Calculated properties

amorphous ternary oxide containing indium and gallium in a mole ratio of 2 to 1, In atom (with a share of the trapped electrons; neighbours O at 2.10, 2.21, 2.24, 2.29 and 2.37 Å; nearest metal Ga at 3.10 Å; 2.06 Å from the defect) at an O vacancy (charge 0; the missing O was bonded to 2 In and 1 Ga; nearest metals In at 1.9 Å, In at 2.1 Å, Ga at 2.2 Å, In at 3.6 Å and In at 3.6 Å) / r2SCAN (remark: such values missed their lab check, which had only other elements; a learned potential made the glass; it may ionize in a larger cell; the sign means little, as η is near 1) / QCC C_Q for In-115: -128 MHz / EFG tensor asymmetry: 0.99
amorphous phase of ZnSnO3, reaction Zn-O + H2O → Zn-OH + H-O of one molecule with one Zn-O bond, typical 1.99 Å Zn–O bond, attacked Zn bonded to 4 O, leaving O to 4 Zn at angles 90°, 109°, 113° to the bond, transition state / r²SCAN+rVV10 (remark: a learned potential made the glass; other bonds change too) / net Bader charge of the zinc atom under attack: 1.30 e / AIM charge on the departing oxygen atom: -1.30 e / net Bader charge on the reacting molecule's O: -1.32 e / AIM charge on the hydrogen atom being transferred: 0.62 e
anatase TiO2:Ga,V (1 Ga and 1 V at Ti sites, 16-formula-unit cell), stress-free P1 structure, lowest-energy arrangement identified / PBEsol (remark: not checked against measurements) / lowest zone-centre optical mode frequency (48-atom cell, LO–TO splitting neglected): 67 1/cm / highest Γ-point optical phonon frequency (48-atom cell, without LO-TO splitting): 862 1/cm
clean GaAs(110) surface after uptake of 5.9 H atoms/nm², removal of one surface atom as GaH3(g), in-plane supercell area: 1.35 nm2 / r²SCAN+rVV10 (remark: not checked against measurements; an upper bound) / E_removal (easiest site found, any ligands from the surface): 3.98 eV
Si(100)-2×1 saturated with one NH2 and one H per dimer (NH2 groups aligned on one side of the row), band of the antisymmetric deformation of CH3 bonded to Si (6 modes per cell) at the reacting site after the step N-H* + SiMe3(NMe2) → N-SiMe3* + HNMe2, slab model with a cell area of 1.2 nm² / r²SCAN+rVV10 (remark: not checked against measurements; the product may have lower forms) / IR intensity per cell with the field normal to the surface: 8.5 km/mol
beta-Si3N4, Nb(Si), charge -1, spin 1, about Cs symmetry, nucleus: Si with 4 N at 1.67 to 1.76 Å, 3.02 Å from the atom with the most spin, mean of 2 alike / HSE06 (remark: the isotropic part lacks core polarization) / ²⁹Si Fermi contact term: -10.4 MHz / anisotropic ²⁹Si hyperfine constant b (A∥ = a + 2b): 0.50 MHz
monoclinic HfO2(010) between TiN(001) electrodes, Si on Hf's site (3.1 Å into the monoclinic HfO2(010) from the electrode's outer plane; nearest its centre are Si at 0.0 Å, O at 1.6 Å and O at 1.6 Å) in a stack / PBEsol on r²SCAN geometries (remark: atoms' shifts narrowly missed their lab check; one small model of the interface; the stack has a lower, rebuilt form; includes a wider rearrangement of the stack) / average initial-state O 1s BE shift due to the defect for 2 atoms 3.3 Å from its center: -0.06 eV / initial-state Hf 4f binding energy shift due to the defect, for a single atom 3.3 Å from the defect centre: 0.12 eV / defect-induced Hf 4f BE shift without final-state effects (one atom 3.4 Å from the defect center, 3rd highest signed value of the 3 site types there): 0.17 eV / defect-induced Hf 4f BE shift without final-state effects (one atom 3.4 Å from the defect center, 2nd highest signed value of the 3 site types there): 0.23 eV / defect-induced initial-state Hf 4f binding-energy shift for one atom 3.4 Å from the defect center (highest value among 3 site types at that distance): 0.52 eV / defect-induced initial-state O 1s binding-energy shift for one atom 3.4 Å from the defect center (lower-valued of 2 site types at that distance): -0.09 eV
h-BN, nearest-neighbor B(N)–H(i) pair, at the measured lattice, charge 0, spin 1/2, about Cs symmetry, nucleus: H with 2 B at 1.24 to 1.38 Å, part of the defect, 1.24 Å from the atom with the most spin / DD-PBE0 on HSE06 geometries / isotropic component of the ¹H hyperfine tensor: 34.9 MHz / T(¹H) (A∥ = A_iso + 2T): -10.2 MHz / ∫(ρ↑ − ρ↓) dV over the atom's Voronoi cell: 0.079 electrons
amorphous ternary oxide containing indium and gallium in a mole ratio of 1 to 5, O atom (neighbours Ga at 1.86 Å (which has 4 O), Ga at 1.89 Å (3 O), In at 2.13 Å (6 O); 2.42 Å from the defect) at an O vacancy holding one H (charge -1; as H on metal; the missing O was bonded to 1 In and 2 Ga; nearest metals Ga at 1.4 Å, Ga at 1.6 Å, In at 2.4 Å, Ga at 2.9 Å and Ga at 3.4 Å) / LAK ΔSCF on r²SCAN geometries (remark: not checked against measurements; a learned potential made the glass; metals trap two of the electrons, and in HSE06 such forms are almost never as stable as charge +1; without the cell's charged background, about 0.2 eV higher per unit of positive charge) / ΔBE(O 1s) relative to the O mean in the defect-free film: -0.75 eV
SiO2 on Si0.5Ge0.5(001) with the in-plane lattice parameter of the Si0.5Ge0.5 fixed to that of Si, Si dangling bond (backed by two Si and one Ge, a model of the Pb1 centre) near the interface, 1.0 Å into the Si0.5Ge0.5 from interface 1, total charge 0, reaction: Si• + H2O → Si-OH + H / HSE06 + transition-state theory with a kT/h prefactor (remark: one path at one site in one model; the bonds that change differ from those named; the released atom ends up bonded, not free; an end point may not be fully relaxed; the products have a lower arrangement; the end differs between HSE06 and r2SCAN; not checked against measurements) / log10 of the ZPE-corrected reverse rate constant in s⁻¹ at 125 °C: -1.3 / log10 of the ZPE-corrected reverse rate constant in s⁻¹ at 400 °C: 4.8
interstitial Ru in amorphous TeO2, q = 0, mean over supercells / r²SCAN+rVV10 on r²SCAN geometries (remark: not checked against measurements; a learned potential made the glass; a lower path may be missing) / ΔE‡ for 10 Å migration from the lowest-energy site: 2.90 eV
bismuth diffusion along the coincidence-site-lattice interface between copper (111) and titanium-terminated TiN(111), near-coincidence 4:3 cell, rotated through 30°, TiN layer under -2.4% and -2.4% in-plane strain / r2SCAN (remark: this method missed its lab check; an idealized interface) / sum of migration energy along [-101] and any defect formation energy: 0.87 eV / sum of migration energy along [1-21] and any defect formation energy: 0.87 eV / activation energy in the easiest direction minus the bulk value: -0.59 eV / activation energy in the easiest direction minus the bulk value, plus the segregation energy: -0.99 eV
corundum (Al2O3), nearest-neighbor Ga(Al)–La(Al) pair, spin-1/2 center with charge +1 and roughly C1 symmetry / PBEsol on HSE06 geometries / total aluminum spin population: -0.01 electrons / total gallium spin population: 0.00 electrons / total lanthanum spin population: 0.04 electrons / total oxygen spin population: 0.97 electrons
a free-standing (-111) film of 6 cation layers cut from monoclinic (P21/c) ZrO2, bare, doped with 2 Nd for Zr and 1 O vacancy per 44 Å² cell, dopants in the second cation layer / PBEsol on r²SCAN+rVV10 geometries (remark: not checked against measurements; includes a move of the O vacancy to the surface) / neodymium dissolution energy (hexagonal Nd2O3 in, monoclinic ZrO2 out): 0.253 eV per Nd / change in vacuum-level discontinuity on dopant incorporation (surface near the dopants minus remote surface): -0.18 eV
Ti2N in P42/mnm, Ca on Ti's site / RPBE on r²SCAN geometries (remark: not checked against measurements) / defect formation energy of dissolved Ca, chemical potentials fixed by bulk Ca and bulk Ti: 2.95 eV
inward migration of F at the TaSi2(10-12) surface with Si termination, 9.8 fluorine adatoms per square nanometer (10 per cell), all left on the surface but the most weakly bound, which moves from its best surface site to its best buried site no deeper than 2.15 Å / BEEF-vdW + harmonic transition-state theory on rescaled rev-vdW-DF2 geometries and vibrations (remark: not checked against measurements; the layer reconstructs the surface, and other reconstructions may be lower; metastable, as a structure with a displaced host atom lies lower; a lower minimum on the outer side makes the barrier from there higher; the saddle leads to a state with another adatom moved) / log₁₀ k (T = 200 °C, k in s⁻¹): -22.4 / log₁₀ k (T = 300 °C, k in s⁻¹): -16.3 / log₁₀ k (T = 400 °C, k in s⁻¹): -11.9
bare Ta(110), C atom (bonded to 3 H and N; one of 6 alike) of intact adsorbed HfCp(NMe2)3, coverage 0.81 per nm² / RPBE ΔSCF on r²SCAN+rVV10 geometries (remark: its lab check passed, but had no case like this; partly dissociated, with a bond stretched by over 18%) / C 1s core-level binding energy relative to E_F (calibrated against one experimental peak): 285.68 eV
wurtzite GaN in P63mc, O on N's site next to S on N's site, net spin 1 μB at charge +1 and 0 μB at charge 0 / HISS (remark: one charge is never the lowest (negative U); the pair isn't bound at some charges; such values missed their lab check) / reorganization energy in charge state +1, from the optimized geometry of charge state 0: 1.39 eV / reorganization energy in charge state 0, from the optimized geometry of charge state +1: 1.10 eV
GaAlAs2:Mg (P-4m2, [Mg] = 3.4×10²⁰ cm⁻³, 3.12% of Ga sites), periodically doped ordered alloy, neutral impurities, r2SCAN cell parameters from before doping, excluding SOC / r2SCAN (remark: not checked against measurements) / CBM-referenced Gamma-valley energy of the dopant-free host: 0.074 eV / conduction valley shift (E_Γ − E_c)_doped − (E_Γ − E_c)_undoped: -0.003 eV / energy of the conduction-band valley at fractional position 0.94 along the Γ→M line relative to the conduction-band minimum, undoped host: 0.304 eV / change on doping in the energy of the conduction valley at 0.94 of the way from Γ to M relative to the band edge: -0.018 eV
out-diffusion of N toward the Al-terminated γ-TiAl(110) surface, indices of the four-atom cell, the most weakly bound atom of an adsorbed layer of 4.4 N atoms/nm² (3 per cell), with the others left on the surface, from its most stable site up to 2.15 Å deep to that on the surface / RPBE + harmonic transition-state theory on rescaled rev-vdW-DF2 geometries and vibrations (remark: not checked against measurements; the shallow and deep sites lie at nearly one depth) / log₁₀ k (T = 200 °C, k in s⁻¹): -4.7 / log₁₀ k (T = 300 °C, k in s⁻¹): -1.5 / log₁₀ k (T = 400 °C, k in s⁻¹): 0.6
transition state for H penetration into the Sc-terminated ScSi(010) surface, axes c < a < b, the most weakly bound atom of an adsorbed layer of 10.3 H atoms/nm² (6 per cell), with the others left on the surface, between its most stable site up to 2.15 Å deep and that 2.15 to 4.3 Å deep / rev-vdW-DF2 / frequency ν of the softer of the two H vibrations perpendicular to the diffusion path, host held fixed: 1086 1/cm / H vibrational frequency (higher of two transverse modes, frozen lattice): 1590 1/cm
complex of Sn(N(CH3)2)3I with HN(CH3)2 formed in the gas-phase protolysis of Sn(N(CH3)2)4 by HI, 2S+1 = 1 / ωB97X-D3(BJ) / Sn–N separation for the bond that undergoes scission in the reaction: 2.51 angstrom / Mayer bond index of the Sn-N bond that the reaction cleaves: 0.32 / H–I separation for the bond that undergoes scission in the reaction: 3.23 angstrom / Mayer bond index of the H-I bond that the reaction cleaves: 0.00 / d(Sn–I) for the bond formed by the reaction: 2.69 angstrom / Sn-I Mayer bond order (bond formed by the reaction): 0.95
ordered Ga0.125Al0.875N in #8, Sc(Al), atomically ordered alloy, substitution at the 2a Wyckoff site, 4 neighbouring N atoms, average site–N distance 1.90 Å / HSE06 / only thermodynamically stable charge state: 0.00 e
interstitial Mo in amorphous TiO2, q = +6, mean over supercells / DD-PBE0 on r²SCAN geometries (remark: not checked against measurements; a learned potential made the glass; a saddle is unconfirmed; a lower path may be missing) / ΔE‡ for 10 Å migration from the lowest-energy site: 4.25 eV
CdTe (F-43m) with Br replacing 1.56% of the Te atoms (2.3×10²⁰ cm⁻³), neutral dopants in a periodic supercell, lattice constants fixed at the undoped r2SCAN+rVV10 values, without SOC / TASK on r²SCAN geometries (remark: not checked against measurements) / band velocity at the Fermi surface normalized to the undoped band's (corrected for the dopant array's band folding): 0.98 / spectral weight of the unfolded band at the Fermi surface: 91 % / bromine admixture in the band at the Fermi energy: 1.1 % / Fermi-surface band character from the original atom on the dopant site, before substitution: 0.8 %
baddeleyite-type HfO2, nearest-neighbor Si(Hf)–W(Hf) pair, net spin moment: 2 μB for charge 0, 1 μB for charge -1, metastable defect configuration for charge -1 / r2SCAN / ΔQ (0/-1): 3.85 amu^½ Å / largest atom displacement on changing charge state, 0/-1: 0.19 angstrom
MoC in P-6m2, Zn migration by the vacancy mechanism, on Mo's site, paired with a vacancy of Mo / r2SCAN (remark: this method missed its lab check) / Q at fixed vacancy concentration: 2.11 eV
clean Mo(110), ordered monolayer of the thiol C7H8S (R-SH → RS* + ½ H2, R = benzyl), 4.09 molecules per square nanometre, with 2 in the computational cell / rev-vdW-DF2 (remark: this kind of calculation missed its lab check; such tilts were far too large) / mean tilt angle θ of the tails relative to the surface normal: 47 deg
AlMo3 in #223, unsupported Ø 0.81 nm nanowire with [110] axial orientation, made, 24 atoms/cell, cell formula Al6Mo18 / RPBE on rescaled r²SCAN geometries (remark: functionals differ widely on its moments; its moments gain little, and may vanish with more k-points) / max. site magnetic moment: 0.00 μ_B
amorphous phase of LaAlO3, reaction Al-O + NH3 → Al-NH2 + H-O of one molecule with one Al-O bond, at one 1.78 Å bond picked for a low transition state and for a low product, with the attacked Al bonded to 4 O, and the leaving O to 3 Al and 1 La at angles of 91°, 92° and 175° to the bond, with the molecule beside it, before it reacts / r²SCAN+rVV10 (remark: a learned potential made the glass) / net Bader charge of the aluminum atom under attack: 2.49 e / AIM charge on the departing oxygen atom: -1.64 e / net Bader charge on the reacting molecule's N: -1.47 e / AIM charge on the hydrogen atom being transferred: 0.48 e
amorphous In-Ga-Zn-O (In:Ga:Zn = 4:2:3), O atom (bonded to 1 In, 1 Ga and 1 Zn; 3.27 Å from the defect) at an O vacancy holding one H (charge -1; as H on metal; the missing O was bonded to 1 In, 1 Ga and 2 Zn; nearest metals Ga at 1.7 Å, Zn at 1.9 Å, Zn at 1.9 Å, In at 2.6 Å and Ga at 3.2 Å) / HSE06 on r²SCAN geometries (remark: such values missed their lab check; a learned potential made the glass; metals trap two of the electrons, and in HSE06 such forms are almost never as stable as charge +1) / C_Q (e²qQ/h) of ¹⁷O: 4.59 MHz
WSe2, recoiling Se atom, 2H polytype, bonded to 3 W, 150-atom cell at 0 K, at r2SCAN+rVV10's lattice, kicked along [-0.18 -0.82 1 0.12], 50° from pointing at a bonded neighbour, on a line that passes 0.8 Å from the W atom 4.1 Å ahead, one trajectory after a recoil of 51.4 eV / r2SCAN (remark: not checked against measurements) / stored energy of the relaxed damage: 6.88 eV